DFT results

When interstitial hydrogen near the interface between amorphous La₂O₃ and the underlying amorphous SiO₂ (distance to interface 2 = 5.3 Å, in a-La₂O₃, CN(O) = 1 at q = +1, CN(La) = 3 at q = -1) is calculated with TASK (remark: one site in one model; not converged with the cell's size; the same calculation in HSE06 missed its lab check), the (+1/-1) charge transition level above the VBM of amorphous La₂O₃ is 2.87 eV.